First-principles data

When Hf2GeS4Se2 (Cm) (-1.5% strain along the [010] axis, no transverse cell relaxation) is calculated with HSE06+D3(BJ), the lowest optical phonon frequency at Γ (imaginary shown as negative) is 55.97 1/cm.
When barium zirconate (BaZrO3) (I4/mcm) (applied [110]–[001] shear of +4.5%) is calculated with r2SCAN+D3(BJ)-ATM, the lowest optical phonon frequency at Γ (imaginary shown as negative) is 34.54 1/cm, the ε∞ (isotropic average) is 4.497 and the long-wavelength index of refraction (isotropic average) is 2.121. Experimentally, unstrained BaZrO3 (Pm-3m) has an electronic permittivity of 4.
When V2Pt3Zn (P4/mmm) (+1.5% uniaxial deformation along [001]) is calculated with DFT (r2SCAN), the lowest optical phonon frequency at Γ (imaginary shown as negative) is 62.25 1/cm.
When Cd5OSe4 (I-4m2) is calculated with DFT (PBEsol), the lowest optical phonon frequency at Γ (imaginary shown as negative) is 28.72 1/cm.
When BiGaF6 (R-3) (-1% biaxial strain in the (11-20) plane) is calculated with DFT (r2SCAN), the lowest optical phonon frequency at Γ (imaginary shown as negative) is 104.0 1/cm.
We ran DFT (r2SCAN) on Ti2ZnN MAX phase (+2.4% uniaxial deformation along [1-100]) and found that its lowest optical phonon frequency at Γ (imaginary shown as negative) is 83.25 1/cm.
We ran DFT (PBEsol) on Ni4Zn3Al (I4/mmm) and found that its lowest optical phonon frequency at Γ (imaginary shown as negative) is 161.6 1/cm.
We ran DFT (PBEsol) on ScMn2Si2 (I4/mmm) (on the lattice of ErMn2Si2) and found that its lowest optical phonon frequency at Γ (imaginary shown as negative) is 161.4 1/cm.
When Cd2HgZnTe4 (P-4m2) is calculated with Stillinger-Weber (force field), the lowest optical phonon frequency at Γ (imaginary shown as negative) is 42.36 1/cm.
We ran HISS on cubic hafnium(IV) nitride (+3% strain along the [110] axis, no transverse cell relaxation) and found that its lowest optical phonon frequency at Γ (imaginary shown as negative) is 85.59 1/cm.
We ran DFT (PBEsol) on CV2 (P-3m1) (+2.4% strain along the [11-20] axis, no transverse cell relaxation) and found that its lowest optical phonon frequency at Γ (imaginary shown as negative) is 213.6 1/cm.
When 1T-tantalum diselenide (+2% uniaxial deformation along [1-100]) is calculated with HSE06+D3(BJ), the lowest optical phonon frequency at Γ (imaginary shown as negative) is 160.9 1/cm.